Computed values

| compound | space group | case | functional | remark | result |
|---|---|---|---|---|---|
| (110)-oriented cubic TiIrPdCu surface | F-43m, no. 216 | 4.3 Å thick film | HSE06 hybrid DFT | doubtful: the cells may differ in a second way, such as a distortion that only some of them made, so their differences needn't come from the stated change | work function 4.53 eV |
| AgBi2Se3Cl | P21/m | (010) surface, 6.1 Å film | HSE06 hybrid DFT | - | ionization potential 5.83 eV |
| Ni2FeTaO6 | R3 | P substituting for O (site 1 of 2), 1 in 24 | HSE06 hybrid DFT | - | theoretical gap between filled and empty levels 1.513 eV; net spin moment of the cell 19 μB; largest spin moment on one atom 4.111 μB |
| HfGeO4 | Cmmm | (010) surface, 9.9 Å film | r2SCAN meta-GGA | - | mean distance to the nearest neighbour 1.932 Å; distance between the film's outermost nuclei 9.115 Å; shortest distance between two atoms 1.843 Å |
| AuCu2Sn4 | - | (0001) surface slab, ~9 Å thick, indexed on the ordered crystal's axes, outermost Sn replaced by Pb | HSEsol | - | density of states within about 0.2 eV of the Fermi level 0.355 states/eV per atom |
| triclinic AuCoF6 | P-1, no. 2 | - | r2SCAN meta-GGA | - | hole mass (harmonic mean over directions) 2.824 m_e; largest spin moment on one atom 3.031 μB |
| Ba2NH | R3m | P substituting for N, 1 in 7 | r2SCAN meta-GGA | - | lattice constant a 4.014 Å; lattice constant c 21.25 Å; mean distance from the doped site to its 6 nearest neighbours 3.039 Å; change in volume per atom 4.839 % |
| Rb5TlCl2Br4 | Cm | - | PET-OMat-S (machine-learned potential) | - | bulk modulus 13 GPa |
| hexagonal Ca2PdCuP2 | P-6m2, no. 187 | - | r2SCAN meta-GGA | doubtful | density of states within about 0.4 eV of the Fermi level 0.238 states/eV per atom |
| Hf2Ni4ZnGa | P-3m1 | (11-20) surface, 10.1 Å film | vdW-DF3-opt2 | doubtful: it includes the strain energy of another functional's geometry | surface energy 2.14 J/m² |
| (010)-oriented monoclinic SrCF surface | C2/m, no. 12 | 4.1 Å thick film | r2SCAN meta-GGA | - | ionization potential 5.05 eV |
| (11-20)-oriented rhombohedral ScAgTe2 surface | R3m, no. 160 | 6.3 Å thick film | HSE06 hybrid DFT | - | theoretical smallest direct gap 1.690 eV |